DFT results

Within DFT (PBEsol), MoB2 (P63/mmc, no. 194) (+1.5% equibiaxial strain in (11-20)) is found to have a density of states within about 0.2 eV of the Fermi level of 0.207 states/eV per atom, an energy relative to the unstrained cell of 8.747 meV/atom and a mean in-plane stress, positive in tension of 10.25 GPa. Ni4GeSi3 (R3, no. 146) (-0.75% equibiaxial strain in (10-10)) was studied in DFT (PBE), where its density of states within about 0.2 eV of the Fermi level equals 0.354 states/eV per atom, its energy relative to the unstrained cell equals 0.980 meV/atom and its mean in-plane stress, positive in tension equals -1.679 GPa. Within r2SCAN meta-GGA, PtIrSi2 (P21/m, no. 11) (-3.6% equibiaxial strain in (001)) is found to have a density of states within about 0.2 eV of the Fermi level of 0.123 states/eV per atom. Ni2CoRu (R3m, no. 160) was studied in DFT (PBEsol), where its density of states within about 0.2 eV of the Fermi level equals 1.345 states/eV per atom, its spin polarisation near the Fermi level equals -22.91 % and its largest spin moment on one atom equals 1.654 μB.